Simulation summary

RbSr6N12 in I4/mmm was studied in r²SCAN+rVV10, where its mean atomic volume equals 17.2 Å³ per atom.

Within DFT-r2SCAN, SrSi8As3 in C2/m is found to have a bulk modulus B of 59 GPa.

Mn3N in Pmma was studied in DFT-r2SCAN, where its net spin moment equals 0.04 μ_B/atom.

Within r²SCAN+rVV10, Cs4ZnSe4 in P21212 is found to have a formation enthalpy of -1.07 eV atom⁻¹.